Calculated properties

When Zr2BiAsSe2 (space group Cm) is calculated with r²SCAN, the ρ is 7.610 g/cc, the average nearest-neighbour interatomic distance is 2.722 Å, the mean separation ⟨d⟩ between arsenic and its 6 closest neighbors is 2.827 Å and the mean separation ⟨d⟩ between bismuth and its 6 closest neighbors is 2.984 Å.
We ran MACE-MPA-0 (machine-learned potential) on Zr₂Cd₃ (space group P4/nmm) (on the lattice of Zr2Au3) (remark: without LO-TO splitting) and found that its maximum zone-center phonon frequency (no LO-TO splitting) is 200 cm⁻¹.
We ran GGA-PBEsol on Mo₂H (space group I4₁/amd) (on the lattice of V2H) and found that its ρ(300 K) is 42 μΩ·cm.
We ran GGA-PBEsol on ordered K₀.₅Na₀.₅CuTe (space group P3̄m1) (remark: without LO-TO splitting) and found that its maximum zone-center phonon frequency (no LO-TO splitting) is 190 cm⁻¹.
We ran r²SCAN on LaRh₂Si₂N (space group I4/mmm) (+3% biaxial strain in the (100) plane) and found that its unit-cell parameter c is 12.08 Å, its ρ is 7.038 g/cc, its average nearest-neighbour interatomic distance is 2.141 Å, its shortest La–X distance (X in the first shell) is 2.849 Å, its distance from La to its farthest first-shell neighbor is 2.849 Å and its strain along the (100) plane normal is -2.979 %.
When ordered Ba₀.₂₅Ca₀.₇₅Se (space group P4/mmm) is calculated with SG4, the Debye temperature from elastic wave velocities is 283.1 K.
When ordered Hg₀.₁₂₅Zn₀.₈₇₅S₀.₇₅Te₀.₂₅ (space group P3m1) (+2% biaxial strain in the (0001) plane) is calculated with TPSSh, the calculated minimum direct energy gap is 0.912 eV.
We ran r²SCAN on Pt₃Pd₃Ag₃In₂Ga (space group Cmm2) and found that its volume is 16 Å3/atom.
We ran GGA-PBEsol on CsCl-type cobalt monosilicide (space group Pm3̄m) (+1% uniaxial strain along [001], other dimensions held) and found that its average DOS within approximately ±0.2 eV of the Fermi level is 0.893 states/eV per atom, its average vF is 2.582 10⁵ m/s, its spin polarization around the Fermi energy is -53.28 %, its max. atomic spin moment ms is 0.490 μ_B, its strain energy is 0.309 meV/atom and its tension-positive uniaxial stress is 1.730 GPa.
When HfNbCN (space group P6̄m2) is calculated with r²SCAN, the length of lattice vector a is 3.122 Å, the unit-cell parameter c is 10.87 Å, the ρ is 10.77 g/cc and the average nearest-neighbour interatomic distance is 2.229 Å.
We ran r²SCAN on In₂Ga₂BAs₅ (space group I4̄m2) (+3% uniaxial strain along [110]) and found that its length of lattice vector a is 4.009 Å, its unit-cell parameter c is 28.89 Å, its ρ is 5.402 g/cc, its average nearest-neighbour interatomic distance is 2.427 Å, its shortest In–X distance (X in the first shell) is 2.597 Å and its distance from In to its farthest first-shell neighbor is 2.606 Å.
When Mg₃STe₂ (space group P3̄m1) (+2% biaxial strain in the (10-10) plane) is calculated with PET-OMAD-S+D3(BJ) (machine-learned potential), the lowest Γ-point phonon frequency excluding acoustic modes (imaginary reported as negative) is 74.67 cm⁻¹.
When TaMo₆ (space group R3̄m) is calculated with optB88-vdW, the average DOS within approximately ±0.2 eV of the Fermi level is 0.530 states/eV per atom.
We ran HSE on Zr₅Al (space group Cmmm) and found that its volume is 22 Å3/atom.
We ran HISS on Cs₂VI₃F (space group Immm) (remark: without LO-TO splitting) and found that its maximum zone-center phonon frequency (no LO-TO splitting) is 288 cm⁻¹.
We ran GGA-PBEsol on Ca₂V₂O₇ (calcium pyrovanadate) (space group P1̄) (-1% biaxial strain in the (001) plane) and found that its static k value is 14.
When BaAg₂TiF₈ (space group P2/m) (+0.75% biaxial strain in the (100) plane) is calculated with r²SCAN, the lowest Γ-point phonon frequency excluding acoustic modes (imaginary reported as negative) is 41.77 cm⁻¹, the ⟨ε∞⟩ is 2.734 and the isotropically averaged refractive index n(λ → ∞) is 1.654.
We ran WC on A15 vanadium-gallium (on the lattice of V3Al) (remark: doubtful) and found that its magnetic moment per atom is 0.0 μB per atom.
We ran SevenNet-l3i5+D3(BJ) (machine-learned potential) on LiAgCl₂ (space group I4̄2d) (remark: without LO-TO splitting) and found that its maximum zone-center phonon frequency (no LO-TO splitting) is 364 cm⁻¹.
When La₂Ir₂Ni (space group Immm) (+3% biaxial strain in the (001) plane) is calculated with r²SCAN, the average DOS within approximately ±0.2 eV of the Fermi level is 0.477 states/eV per atom, the strain energy is 23.87 meV/atom and the half-trace of the in-plane stress tensor (compression negative) is 5.808 GPa.
We ran r²SCAN on Cs₂LiScCl₆ (space group P3̄m1) (on the lattice of Cs2LiAlCl6) (remark: without LO-TO splitting) and found that its maximum zone-center phonon frequency (no LO-TO splitting) is 423 cm⁻¹.
We ran r²SCAN on ordered In₀.₅Al₁.₅Ru (space group P4/mmm) and found that its ρ is 7.282 g/cc, its average nearest-neighbour interatomic distance is 2.607 Å, its length of lattice vector a is 3.122 Å, its unit-cell parameter c is 9.306 Å and its mean distance d_avg of the 14 nearest atoms from the In site is 3.029 Å.
We ran r²SCAN on Na2Zn2GeSn (space group P-6m2) and found that its volume is 21 Å3/atom.
We ran r²SCAN on GaAlNAs (space group P222₁) (-1% biaxial strain in the (010) plane) (remark: doubtful) and found that its dimensionless electron–phonon coupling λel-ph is 0.206 and its electron MFP at 300 K is 13.21 nm.
When Zn₃Se₂Te (space group Imm2) is calculated with Stillinger-Weber (force field), the lowest Γ-point phonon frequency excluding acoustic modes (imaginary reported as negative) is 89.88 cm⁻¹.
When PtPd (space group I4₁/amd) is calculated with AM05, the calculated Eg is 0.0 eV.
When ZnCu2Cl4 (space group I-42m) (at 16 GPa) is calculated with r²SCAN, the lowest Γ-point phonon frequency excluding acoustic modes (imaginary reported as negative) is 26.34 cm⁻¹, the ⟨ε∞⟩ is 4.348, the isotropically averaged refractive index n(λ → ∞) is 2.085 and the Δn (ne − no) is 0.006.
When ordered In₀.₅Al₀.₅P₀.₅Sb₀.₅ (space group Pmm2) is calculated with DFT-LDA, the formation energy per atom is -0.2 eV atom⁻¹.
When Sr₂LuWO₆ (space group C2/m) is calculated with r²SCAN, the lowest Γ-point phonon frequency excluding acoustic modes (imaginary reported as negative) is 71.70 cm⁻¹.
When Ba4N2FBr (space group R-3m) is calculated with r2SCAN+SOC, the me* is 0.61 mₑ.
We ran r²SCAN on CuGeAsSe (space group R3m) and found that its formation energy per atom is -0.2 eV atom⁻¹.
When Ca2SiGeO6 (space group Fm-3m) is calculated with r²SCAN, the calculated Eg is 3.0 eV.